First-principles data

Within LAK on r2SCAN geometries, an H atom (neighbours Ga at 1.83 Å (which has 4 O); nearest O at 2.64 and 2.74 Å; H at 0.908 Å) at an O vacancy holding two H (charge +1; as H2; the missing O was bonded to 1 In and 2 Ga; nearest metals Ga at 2.1 Å, In at 2.5 Å, Ga at 2.6 Å, Ga at 2.9 Å and Ga at 3.4 Å) in amorphous In-Ga-Zn-O (In:Ga:Zn = 1:4:1) (remark: not checked against measurements; a learned potential made the glass; this form is never the stable one in HSE06) is found to have an isotropic ¹H hyperfine coupling of 118 MHz, a principal ¹H hyperfine value (smallest in size) of 97.0 MHz, a principal ¹H hyperfine value (middle in size) of 98.0 MHz and a principal ¹H hyperfine value (largest in size) of 160 MHz. C at the asymmetric 33.6° grain boundary (-2 -13 5)/(-3 -3 2) (Σ33) in bcc Mo (lowest-energy structure located, 1.43 solutes per nm²) was studied in LAK + Landauer transport (remark: the same calculation in r2SCAN missed its lab check on pure metals' clean boundaries), where its specific resistance added to the clean boundary's equals 0.049 fΩ m², its specific resistance equals 0.936 fΩ m², its mean electron reflection probability (incident from the (-2 -13 5) grain) equals 52.6 %, its mean electron reflection probability (incident from the (-3 -3 2) grain) equals 52.1 % and its Landauer conductance per area equals 0.5592 ×10¹⁵ S/m². loss of one I atom from adsorbed SiFI₂ to the surface, forming SiFI* and I*, on Si-terminated TiSi₂ (C54) (111) was studied in harmonic transition-state theory on RPBE//rev-vdW-DF2, where its log10 of the forward rate constant in s⁻¹ (200 °C) equals 11.8, its log10 of the forward rate constant in s⁻¹ (300 °C) equals 11.9, its log10 of the forward rate constant in s⁻¹ (400 °C) equals 12.0 and its log10 of the backward rate constant in s⁻¹ (300 °C, per site at unit coverages) equals 10.6. Within RPBE on rescaled r2SCAN geometries, the bound vacancy–hydrogen pair in elemental rhodium in Fm3̄m, no. 225 (equilibrium vacancies, 1 bar H₂, compound formation excluded) (remark: not checked against measurements) is found to have a log10 of the solubility in H atoms per host atom (100 °C) of -24.8, a log10 of the solubility in H atoms per host atom (400 °C) of -14.9 and a log10 of the solubility in H atoms per host atom (800 °C) of -10.2. Within r2SCAN+rVV10, RuO4 adsorbed on Si(100)-(2×1), with one H on each dimer atom (1.18 nm² cell) (remark: a lower, reacted state exists; an electron probably moves on adsorption) is found to have a shortest distance from the molecule's O to the surface's Si of 2.93 Å. Within r2SCAN+rVV10, a rearranged form of bare β-Ga2O3(010), after replacing 2.9 O per nm² by S (1.37 nm² supercell) is found to have a mean Bader charge (added S bonded to 2 Ga) of -0.87 e and a mean S-Ga bond length (added S bonded to 2 Ga) of 2.220 Å. Within r2SCAN+rVV10, AlN (wurtzite), Y content 8.33% of cation sites ((0001) film, in-plane biaxial strain -1%, a single quasi-random Al₄₄Y₄N₄₈ configuration) (remark: the same calculation in HSE06 missed its lab check) is found to have a calculated band gap (counting any defect levels) of 4.25 eV. Within HSE06 + transition-state theory with r2SCAN prefactors, oxygen vacancy in amorphous Ga–Zn–O (Ga:Zn = 2:1) (168-atom supercell, sample 6) (remark: a learned potential made the glass; not checked against measurements) is found to have a log10 of the defect's diffusivity in cm²/s (at 100 °C, Fermi level at the conduction band minimum, with trapping at charge 0) of -33.8, a log10 of the defect's diffusivity in cm²/s (at 200 °C, Fermi level at the conduction band minimum, with trapping at charge 0) of -26.6, a log10 of the defect's diffusivity in cm²/s (at 300 °C, Fermi level at the conduction band minimum, with trapping at charge 0) of -21.8 and a log10 of the defect's diffusivity in cm²/s (at 400 °C, Fermi level at the conduction band minimum, with trapping at charge 0) of -18.5.